Compound	Space group	Method	Bulk modulus [GPa]
Ba₁₀CaLa	I4/mmm, no. 139	PBEsol	11
Cs₂SnH₆	Fm-3m, no. 225	PBEsol	15
CaRh₂O₆	P-31m, no. 162	MACE-MPA-0 (machine-learned potential)	93
beta-strontium cyanamide	R-3m, no. 166	PBEsol	63
InCuSn	F-43m, no. 216	PET-OMat-S (machine-learned potential)	63
Li₂Cu₂SeTe	P-6m2, no. 187	PBEsol	46
Al₄BSb₅	Imm2, no. 44	PET-OMAD-S (machine-learned potential)	56
Mg₂Hg₄Se₃S₃	P1, no. 1	PBEsol	54
InGa₃Al₄P₈	R3m, no. 160	PBEsol	83
CsScSe₂	R-3m, no. 166	PET-OMAD-S (machine-learned potential)	42
ordered ScSe₀.₅Te₀.₅	R3m, no. 160	PBEsol	78
HfRhPdCu	Pmmm, no. 47	PET-OMAD-S (machine-learned potential)	182
Cu₂CdGeSe₂Te₂	C2, no. 5	SevenNet-l3i5 (machine-learned potential)	53
BiInO₃ (bismuth indate)	R3c, no. 161	PBEsol	105
Lu₃AsS₂	P-3m1, no. 164	PBEsol	101
Mg2TiNbO6	R3	MACE-MPA-0 (machine-learned potential)	166
TiSnSe4	P2221	PET-MAD-S 1.6 (machine-learned potential)	14
MgAlSiN3	P21	PET-MAD-S 1.6 (machine-learned potential)	177
BeCd3Se4	I-42m	PBEsol	58
Nb₆Mn₄AgPd	I4/mmm, no. 139	SevenNet-0 (machine-learned potential)	184
orthorhombic yttrium indium oxide	-	MACE-MPA-0 (machine-learned potential)	147
YScZnAg	P4mm, no. 99	PET-MAD-S 1.6 (machine-learned potential)	71
Cu₂InBSe₄	I-4, no. 82	PBEsol	78
ordered Hf₀.₅Ti₁.₅Zn	P4mm, no. 99	PBEsol	121
SrPt2Al9	P6/mmm	PET-OMat-S (machine-learned potential)	83
GeSn₂Se₆	C2/m, no. 12	rVV10	35
RuCu₂Al₄	I4/mmm, no. 139	PBEsol	140
BaMgBiH	P3m1	MACE-MPA-0 (machine-learned potential)	29
ordered Mg₀.₅Cd₀.₅O	I-42d, no. 122	PBEsol	113
FrCsAgTlCl₆	F-43m, no. 216	PBEsol	33
IrRuPt₂O₈	Immm, no. 71	SevenNet-l3i5 (machine-learned potential)	242
Cd2MnCl6	P-31m	rVV10	25